First-principles data

With r2SCAN, we obtain for SnLi₂RbF₈ (P1̄, No. 2) a shortest Li–F bond length of 1.94 angstrom, a closest F–F contact distance of 1.95 angstrom, a shortest Sn–F bond length of 1.96 angstrom and a shortest Rb–F bond length of 2.80 angstrom.

With r2SCAN, we obtain for YNi2Sn (P63/mmc) a shortest Ni–Sn bond length of 2.58 angstrom and a shortest Y–Ni bond length of 2.86 angstrom.

With r²SCAN+rVV10, we obtain for Hf₂MnNa₂Se₆ (C2/m, No. 12) a shortest Hf–Se bond length of 2.67 angstrom, a shortest Mn–Se bond length of 2.72 angstrom and a shortest Na–Se bond length of 2.94 angstrom.

Calculations on C14H8Cl4N2OS (P-1) with r²SCAN+rVV10 yield a shortest S–Cl bond length of 2.40 angstrom.

With r2SCAN, we obtain for YAgZnIn (F-43m) a shortest Ag–In bond length of 2.98 angstrom, a shortest Y–Ag bond length of 2.98 angstrom and a shortest Y–Zn bond length of 2.98 angstrom.

With r²SCAN+U, we obtain for PbCo₃P₄O₁₄ (P2₁/c, No. 14) a shortest P–O bond length of 1.51 angstrom, a shortest Co–O bond length of 2.08 angstrom and a shortest Pb–O bond length of 2.60 angstrom.

With r2SCAN, we obtain for Ag₃ZrSc₄ (P4/mmm, No. 123) a shortest Sc–Ag bond length of 2.95 angstrom and a shortest Sc–Zr bond length of 3.20 angstrom.

With r2SCAN, we obtain for AlGaCa (P4/nmm, No. 129) a shortest Ga–Al bond length of 2.69 angstrom and a shortest Ca–Ga bond length of 3.10 angstrom.

With r²SCAN+rVV10, we obtain for dilithium tartrate (P2₁/c, No. 14) a shortest H–O bond length of 0.97 angstrom, a shortest H–C bond length of 1.09 angstrom, a shortest C–O bond length of 1.25 angstrom and a shortest Li–O bond length of 1.90 angstrom.

Calculations on AgZr₂Mg (P4mm, No. 99) with r2SCAN yield a shortest Mg–Ag bond length of 2.83 angstrom, a shortest Zr–Ag bond length of 3.04 angstrom and a closest Zr–Zr contact distance of 3.13 angstrom.

Calculations on Ru₃Y₄Li (P4/mmm, No. 123) with r2SCAN yield a shortest Y–Ru bond length of 2.93 angstrom and a shortest Li–Y bond length of 3.02 angstrom.

With r²SCAN+rVV10, we obtain for Ag₂CaF₆ (P1̄, No. 2) a shortest Ag–F bond length of 2.08 angstrom and a shortest Ca–F bond length of 2.31 angstrom.

With r2SCAN, we obtain for Cr₁₀MoC₃ (Fm3̄m, No. 225) a shortest Cr–C bond length of 2.13 angstrom and a shortest Mo–Cr bond length of 2.52 angstrom.

With r²SCAN+rVV10, we obtain for K3BiPu2S6 (C2/m) a shortest Pu–S bond length of 2.81 angstrom, a shortest Bi–S bond length of 2.84 angstrom and a shortest K–S bond length of 3.17 angstrom.

With r²SCAN+rVV10, we obtain for AsSBr (P2₁/c, No. 14) a shortest As–S bond length of 2.28 angstrom and a shortest As–Br bond length of 2.45 angstrom.

Calculations on C₁₀H₁₈N₂O₂ (P1̄, No. 2) with r²SCAN+rVV10 yield a shortest H–O bond length of 0.99 angstrom, a shortest C–H bond length of 1.09 angstrom, a shortest C–N bond length of 1.28 angstrom and a closest C–C contact distance of 1.49 angstrom.